Computed values

formula; symmetry; system; method; remark; surface energy σ [J/m²]
Mn2Hg5 (100); P4/mbm; 9.7 Å film; HSE06; doubtful: it includes the strain energy of another functional's geometry; 0.5
CoS2Cl2 (001); C2/m; 7.0 Å film; r2SCAN; doubtful: a missing or small moment may come from starting with too little spin, or none; 0.4
Pt2Au (110); I4/mmm; 4.0 Å film; r2SCAN; -; 1.8
hcp Ca (0001); -; 12.8 Å film; PET-OMAD-S (machine-learned potential); -; 0.4
CePd2Si2 (100); I4/mmm; 6.2 Å film; r2SCAN; doubtful: it includes the strain energy of another functional's geometry; 1.5
ScZrP2 (110); P4/mmm; 10.5 Å film; HSE12s; doubtful: it includes the strain energy of another functional's geometry; 0.8
ScCo6Ge6 (10-11); P6/mmm; 3.8 Å film; PBEsol; -; 1.7
damiaoite (PtIn2); -; (311) face, 9.6 Å film; PET-OMat-S (machine-learned potential); -; 0.9
La4ZnAl2 (10-11); R-3m; 13.4 Å film; HISS; doubtful: it includes the strain energy of another functional's geometry; 1.0
Ce2Pd2Pb (100); P4/mbm; 7.8 Å film; PET-OMat-S (machine-learned potential); -; 0.8
RhNbO4 (001); P2/c; 12.8 Å film; vdW-DF-cx; doubtful: it includes the strain energy of another functional's geometry; 1.8
Heusler ScNi2Ga (110); -; 6.3 Å film; HSE06; doubtful: it includes the strain energy of another functional's geometry; 1.5